DFT results

| Crystal | Space group | Theory | Remark | Energy relative to the composition-weighted average of K<sub>2</sub>HN and Ag<sub>2</sub>HN in their R3m forms [meV/atom] |
|---|---|---|---|---|
| KAg3H2N2 | R3m | PBE | doubtful: the cell and its end members may not have kept one structure | 117.3 |